Calculated properties

Task: estimate the Hartree-Fock result for Ca3MgC6 (space group Pm, no. 6) (remark: doubtful: the cell and its end members may not have kept one structure).
Answer: Mg2C3–Ca2C3 mixing energy (Pnnm endmembers as reference) 32.3 meV per atom